Calculations on CCo₂RhSc in P4/mmm with r2SCAN yield a first-neighbor distance r(Co–C) of 1.91 angstrom, a first-neighbor distance r(Rh–C) of 2.06 angstrom and a first-neighbor distance r(Sc–Rh) of 2.70 angstrom.